At the PBEsol with a finer k-mesh on r2SCAN+rVV10 geometries level, a shorted capacitor of polar (Pca21) ZrO2 (111) between Ru(0001) electrodes (6 cation planes thick, hcp Ru strained to fit the film, abrupt single-domain model, polarization counted from cubic fluorite, polarized from bottom to top, with one O vacancy just under cation plane 2 from the bottom (by its place in the cubic fluorite), on a site that is fourfold in the bulk, one per 46 Å², neutral cell) (remark: not checked against measurements; includes a local reversal of the film's polarization; the defect may be spread over several sites) shows a vacancy formation energy (relative to O2 at 0 K, uncorrected) of 4.99 eV.